Computed values

A Ga atom (bonded to 4 O; 2.85 Å from the defect) at an O vacancy holding one H (charge -1; as H on metal; the missing O was bonded to 3 Ga; nearest metals Ga at 1.4 Å, Ga at 1.5 Å, Ga at 2.6 Å, Ga at 2.8 Å and Ga at 3.4 Å) in amorphous Ga2O3 was studied in r²SCAN (remark: such values missed their lab check; a learned potential made the glass; the structure isn't a minimum in HSE06; metals trap two of the electrons; the sign means little, as η is near 1), where its nuclear quadrupole coupling constant C_Q of ⁷¹Ga equals -11.3 MHz and its EFG asymmetry parameter η equals 0.97.
A Ga atom (neighbours O at 1.83, 1.87, 1.88 and 1.88 Å; nearest metal In at 3.07 Å; 2.28 Å from the defect) at an O vacancy (charge +2; the missing O was bonded to 2 In and 2 Ga; nearest metals Ga at 2.3 Å, Ga at 2.3 Å, In at 2.4 Å, In at 2.4 Å and In at 3.6 Å) in indium gallium oxide (amorphous, 2 In per 1 Ga) was studied in LAK on r2SCAN geometries (remark: such values missed their lab check; a learned potential made the glass; the sign means little, as η is near 1), where its nuclear quadrupole coupling constant C_Q of ⁷¹Ga equals 18.6 MHz and its EFG asymmetry parameter η equals 0.93.
A Ga atom (bonded to 4 O at 1.84 to 1.90 Å) in amorphous In-Ga-Zn oxide (In:Ga:Zn = 1:4:1) (defect-free, quenched sample 3) was studied in r²SCAN (remark: such values missed their lab check; a learned potential made the glass), where its nuclear quadrupole coupling constant C_Q of ⁷¹Ga equals 16.0 MHz and its EFG asymmetry parameter η equals 0.52.
Within LAK on r2SCAN geometries, a Ga atom (bonded to 5 O; 3.91 Å from the defect) at interstitial H (charge -1; as H on metal; nearest metals Zn at 1.6 Å, Ga at 1.7 Å, Ga at 3.2 Å, Ga at 3.5 Å and Zn at 3.6 Å) in amorphous InGaZnO_x (In/Ga/Zn molar ratio 2/3/1) (remark: such values missed their lab check; a learned potential made the glass; usually not the lowest form at this charge; the sign means little, as η is near 1) is found to have a nuclear quadrupole coupling constant C_Q of ⁷¹Ga of -17.4 MHz.
A Ga atom (bonded to 4 O at 1.85 to 1.93 Å) in gallium zinc oxide (amorphous, 2 Ga per 1 Zn) (quenched, defect-free, sample ID 4) was studied in HSE06 on r2SCAN geometries (remark: such values missed their lab check; a learned potential made the glass), where its nuclear quadrupole coupling constant C_Q of ⁷¹Ga equals 14.0 MHz.
Within HSE06 on r2SCAN geometries, a Ga atom (bonded to 4 O; 3.59 Å from the defect) at interstitial H (charge +1; as a hydroxyl; nearest metals Zn at 2.3 Å, Zn at 2.4 Å, Zn at 2.4 Å, Zn at 2.6 Å and Ga at 3.6 Å) in gallium zinc oxide (amorphous, 1 Ga per 1 Zn) (remark: such values missed their lab check; a learned potential made the glass) is found to have a nuclear quadrupole coupling constant C_Q of ⁷¹Ga of -28.1 MHz.
Within LAK on r2SCAN geometries, a Ga atom (bonded to 5 O; 3.48 Å from the defect) at an O vacancy holding one H (charge +1; as H on metal; the missing O was bonded to 2 Ga and 1 Zn; nearest metals Ga at 2.0 Å, Ga at 2.0 Å, Zn at 2.6 Å, Ga at 3.1 Å and Ga at 3.3 Å) in amorphous Ga-Zn oxide (Ga:Zn = 5:1) (remark: such values missed their lab check; a learned potential made the glass; the sign means little, as η is near 1) is found to have a nuclear quadrupole coupling constant C_Q of ⁷¹Ga of 17.2 MHz.
Within r²SCAN, a Ga atom (with a share of the trapped electrons; neighbours O at 1.85, 1.90 and 1.92 Å; nearest metal Ga at 3.06 Å; 1.7 Å from the defect) at an O vacancy (charge 0; the missing O was bonded to 2 In and 2 Ga; nearest metals Ga at 1.7 Å, In at 2.3 Å, Ga at 2.4 Å, In at 2.5 Å and Ga at 3.5 Å) in indium gallium oxide (amorphous, 3 In per 1 Ga) (remark: such values missed their lab check; a learned potential made the glass; the structure isn't a minimum in HSE06; it may ionize in a larger cell) is found to have a nuclear quadrupole coupling constant C_Q of ⁷¹Ga of 10.2 MHz and an EFG asymmetry parameter η of 0.43.
Within LAK on r2SCAN geometries, a Ga atom (bonded to 4 O; 3.77 Å from the defect) at an O vacancy with one H 2.9 Å away (charge -1; as H on metal; the missing O was bonded to 1 Ga and 2 Zn; the metals nearest to the vacant site are Ga at 1.5 Å, Zn at 1.7 Å, Zn at 1.8 Å, Zn at 2.7 Å and Ga at 3.3 Å) in amorphous InGaZnO_x (In/Ga/Zn molar ratio 1/3/6) (remark: such values missed their lab check; a learned potential made the glass; metals trap two of the electrons, and in HSE06 such forms are almost never as stable as charge +1) is found to have a nuclear quadrupole coupling constant C_Q of ⁷¹Ga of -18.3 MHz.
A Ga atom (bonded to 4 O; 3.74 Å from the defect) at an O vacancy (charge 0; the missing O was bonded to 1 In, 1 Ga and 1 Zn; nearest metals Ga at 1.6 Å, Zn at 1.6 Å, In at 1.9 Å, Ga at 3.5 Å and Ga at 3.6 Å) in a-InGaZnO4 obtained at a quenching rate of 3 K ps⁻¹ was studied in LAK on r2SCAN geometries (remark: such values missed their lab check; a learned potential made the glass), where its nuclear quadrupole coupling constant C_Q of ⁷¹Ga equals -25.3 MHz.
Within LAK on r2SCAN geometries, a Ga atom (bonded to 5 O; 3.70 Å from the defect) at an O vacancy with one H 3.2 Å away (charge -1; as H on metal; the missing O was bonded to 2 In, 1 Ga and 1 Zn; the metals nearest to the vacant site are Ga at 1.5 Å, In at 1.9 Å, In at 2.1 Å, Ga at 3.7 Å and In at 3.8 Å) in amorphous InGaZnO_x (In/Ga/Zn molar ratio 4/1/1) (remark: such values missed their lab check; a learned potential made the glass; it may ionize in a larger cell; metals trap two of the electrons, and in HSE06 such forms are almost never as stable as charge +1; includes a lasting rearrangement of the glass) is found to have a nuclear quadrupole coupling constant C_Q of ⁷¹Ga of -19.2 MHz.
Within r²SCAN, a Ga atom (bonded to 4 O and 1 H; to 4 O without the defect; 1.72 Å from the defect) at interstitial H (charge -1; as H on metal; nearest metals Ga at 1.6 Å, Ga at 1.7 Å, Ga at 2.7 Å, Ga at 3.1 Å and Ga at 3.1 Å) in indium gallium oxide (amorphous, 1 In per 5 Ga) (remark: such values missed their lab check; a learned potential made the glass; usually not the lowest form at this charge) is found to have a nuclear quadrupole coupling constant C_Q of ⁷¹Ga of -5.7 MHz and an EFG asymmetry parameter η of 0.68.
Within r²SCAN, a Ga atom (bonded to 4 O; 2.34 Å from the defect) at interstitial H (charge -1; as a hydroxyl; nearest metals Ga at 2.3 Å, Zn at 2.5 Å, In at 2.6 Å, In at 2.8 Å and Zn at 2.8 Å) in amorphous InGaZnO_x (In/Ga/Zn molar ratio 3/1/2) (remark: such values missed their lab check; a learned potential made the glass; it may ionize in a larger cell; metals trap two of the electrons, and in HSE06 such forms are almost never as stable as charge +1) is found to have a nuclear quadrupole coupling constant C_Q of ⁷¹Ga of 35.3 MHz and an EFG asymmetry parameter η of 0.30.
A Ga atom (bonded to 5 O; 4.00 Å from the defect) at an O vacancy (charge 0; the missing O was bonded to 1 In, 1 Ga and 1 Zn; nearest metals Zn at 2.1 Å, In at 2.3 Å, Ga at 2.5 Å, Ga at 2.6 Å and Zn at 3.2 Å) in amorphous In-Ga-Zn oxide (In:Ga:Zn = 3:2:1) was studied in r²SCAN (remark: such values missed their lab check; a learned potential made the glass; the sign means little, as η is near 1), where its nuclear quadrupole coupling constant C_Q of ⁷¹Ga equals -15.1 MHz and its EFG asymmetry parameter η equals 0.90.
Within r²SCAN, a Ga atom (bonded to 4 O; 2.88 Å from the defect) at an O vacancy (charge +2; the missing O was bonded to 1 Ga and 3 Zn; nearest metals Zn at 2.1 Å, Zn at 2.3 Å, Ga at 2.9 Å, Zn at 2.9 Å and Zn at 3.4 Å) in amorphous In-Ga-Zn oxide (In:Ga:Zn = 1:1:2) (remark: such values missed their lab check; a learned potential made the glass) is found to have a nuclear quadrupole coupling constant C_Q of ⁷¹Ga of 30.4 MHz and an EFG asymmetry parameter η of 0.60.
Within LAK on r2SCAN geometries, a Ga atom (bonded to 4 O; 3.63 Å from the defect) at an O vacancy (charge +2; the missing O was bonded to 2 Ga and 1 Zn; nearest metals Ga at 2.1 Å, Zn at 2.6 Å, Zn at 3.0 Å, Ga at 3.3 Å and Zn at 3.4 Å) in gallium zinc oxide (amorphous, 1 Ga per 5 Zn) (remark: such values missed their lab check; a learned potential made the glass) is found to have a nuclear quadrupole coupling constant C_Q of ⁷¹Ga of -14.6 MHz.
Within r²SCAN, a Ga atom (bonded to 4 O at 1.80 to 1.88 Å) (the 3rd highest in coupling of 3 such) in gallium zinc oxide (amorphous, 1 Ga per 2 Zn) (quenched, defect-free, sample ID 4) (remark: such values missed their lab check; a learned potential made the glass) is found to have a nuclear quadrupole coupling constant C_Q of ⁷¹Ga of -11.4 MHz and an EFG asymmetry parameter η of 0.85.
Within LAK on r2SCAN geometries, a Ga atom (bonded to 4 O; 3.94 Å from the defect) at an O vacancy holding one H (charge -1; as H on metal; the missing O was bonded to 1 In, 1 Ga and 1 Zn; nearest metals Ga at 1.8 Å, Zn at 2.1 Å, In at 2.6 Å, Zn at 3.0 Å and Ga at 3.2 Å) in amorphous In-Ga-Zn oxide (In:Ga:Zn = 1:2:1) (remark: such values missed their lab check; a learned potential made the glass; it may ionize in a larger cell; metals trap two of the electrons, and in HSE06 such forms are almost never as stable as charge +1) is found to have a nuclear quadrupole coupling constant C_Q of ⁷¹Ga of 19.3 MHz.
A Ga atom (bonded to 4 O; 3.48 Å from the defect) at an O vacancy (charge +2; the missing O was bonded to 1 In and 3 Ga; nearest metals Ga at 1.8 Å, Ga at 2.3 Å, In at 2.8 Å, Ga at 3.2 Å and Ga at 3.5 Å) in indium gallium oxide (amorphous, 1 In per 2 Ga) was studied in r²SCAN (remark: such values missed their lab check; a learned potential made the glass), where its nuclear quadrupole coupling constant C_Q of ⁷¹Ga equals -12.7 MHz and its EFG asymmetry parameter η equals 0.27.
Within r²SCAN, a Ga atom (bonded to 4 O; to 5 O without the defect; 2.09 Å from the defect) at an O vacancy (charge +2; the missing O was bonded to 1 In and 2 Ga; nearest metals Ga at 2.1 Å, Ga at 2.2 Å, In at 2.8 Å, In at 3.4 Å and In at 3.5 Å) in amorphous In-Ga-Zn oxide (In:Ga:Zn = 3:1:1) (remark: such values missed their lab check; a learned potential made the glass) is found to have a nuclear quadrupole coupling constant C_Q of ⁷¹Ga of -22.4 MHz and an EFG asymmetry parameter η of 0.72.
A Ga atom (bonded to 4 O; 3.88 Å from the defect) at interstitial H (charge +1; as a hydroxyl; nearest metals Ga at 2.3 Å, Ga at 2.4 Å, Zn at 2.5 Å, Zn at 2.9 Å and Ga at 3.1 Å) in amorphous In-Ga-Zn oxide (In:Ga:Zn = 1:3:2) was studied in HSE06 on r2SCAN geometries (remark: such values missed their lab check; a learned potential made the glass; includes a lasting rearrangement of the glass), where its nuclear quadrupole coupling constant C_Q of ⁷¹Ga equals 13.9 MHz.
Within HSE06 on r2SCAN geometries, a Ga atom (bonded to 5 O at 1.87 to 2.06 Å) in amorphous InGaZnO_x (In/Ga/Zn molar ratio 2/1/3) (quenched, defect-free, sample ID 6) (remark: such values missed their lab check; a learned potential made the glass) is found to have a nuclear quadrupole coupling constant C_Q of ⁷¹Ga of -13.0 MHz.
Within LAK on r2SCAN geometries, a Ga atom (bonded to 4 O; 3.35 Å from the defect) at an O vacancy with one H 2.1 Å away (charge -1; as H on metal; the missing O was bonded to 3 Ga; the metals nearest to the vacant site are Ga at 1.7 Å, In at 1.7 Å, Ga at 2.7 Å, Ga at 3.3 Å and Ga at 3.4 Å) in indium gallium oxide (amorphous, 1 In per 1 Ga) (remark: such values missed their lab check; a learned potential made the glass; metals trap two of the electrons, and in HSE06 such forms are almost never as stable as charge +1; includes a lasting rearrangement of the glass) is found to have a nuclear quadrupole coupling constant C_Q of ⁷¹Ga of 22.4 MHz.